Simulation summary

Ba₂Sr₃Pd (Immm)
functional: rMS-RPBEl
near-Fermi-level density of states (DOS, window half-width ≈ 0.2 eV): 0.948 states/eV per atom

yttrium nickel borocarbide(100) slab (I4/mmm), 7.0 Å thick layer
functional: LDA
near-Fermi-level density of states (DOS, window half-width ≈ 0.2 eV): 0.509 states/eV per atom

BaRh₂In, (10-10)-oriented film, thickness ≈ 12 Å, indices referred to the ordered cell, Ir substituted for the outermost Rh
functional: LDA
near-Fermi-level density of states (DOS, window half-width ≈ 0.2 eV): 0.802 states/eV per atom

Pd₃Se₄(110) slab (C2/m), 10.9 Å thick layer
functional: r²SCAN
near-Fermi-level density of states (DOS, window half-width ≈ 0.2 eV): 0.434 states/eV per atom

V3S2 (I4/mmm)
functional: LDA
near-Fermi-level density of states (DOS, window half-width ≈ 0.2 eV): 0.702 states/eV per atom

Ir₄Pt₅(110) slab (I4/mmm), 11.7 Å thick layer
functional: r²SCAN
near-Fermi-level density of states (DOS, window half-width ≈ 0.2 eV): 1.542 states/eV per atom

Pd₂AuBi (Fm-3m)
functional: r²SCAN+SOC
near-Fermi-level density of states (DOS, window half-width ≈ 0.2 eV): 0.352 states/eV per atom
average vF: 8.086 10⁵ m/s

Mg₃ZnAl₃Ge₂(10-10) slab (P-62m), 17.5 Å thick layer
functional: HSE06
near-Fermi-level density of states (DOS, window half-width ≈ 0.2 eV): 0.239 states/eV per atom

La₃Cu₂Zn₇(100) slab (C2/m), 4.4 Å thick layer
functional: PBEsol
near-Fermi-level density of states (DOS, window half-width ≈ 0.2 eV): 1.039 states/eV per atom

YPd₃Au₄(100) slab (I4/mmm), 4.1 Å thick layer
functional: r²SCAN
remark: doubtful
near-Fermi-level density of states (DOS, window half-width ≈ 0.2 eV): 0.437 states/eV per atom

Ti₄Ir₂Co(0001) slab (R-3m), 13.8 Å thick layer
functional: PBEsol
near-Fermi-level density of states (DOS, window half-width ≈ 0.2 eV): 0.813 states/eV per atom
near-EF spin polarization: 29.67 %
largest on-site spin moment: 0.720 Bohr magnetons

Ag₅BiTe₆(010) slab (C2/m), 6.2 Å thick layer
functional: HSE06
near-Fermi-level density of states (DOS, window half-width ≈ 0.2 eV): 0.539 states/eV per atom

In₂PSb(010) slab (P2₁/m), 11.0 Å thick layer
functional: LDA
near-Fermi-level density of states (DOS, window half-width ≈ 0.2 eV): 0.428 states/eV per atom

SrZn₂Al₅(010) slab (Immm), 11.0 Å thick layer
functional: PBEsol
remark: doubtful
near-Fermi-level density of states (DOS, window half-width ≈ 0.2 eV): 0.311 states/eV per atom

ScZn₂Ga₂(100) slab (I4/mmm), 5.9 Å thick layer
functional: HSE06
remark: doubtful
near-Fermi-level density of states (DOS, window half-width ≈ 0.2 eV): 0.622 states/eV per atom

Au4Ag3In2 (C2/m), (100) surface, 8.8 Å film
functional: PBEsol+D3
remark: doubtful
near-Fermi-level density of states (DOS, window half-width ≈ 0.2 eV): 0.313 states/eV per atom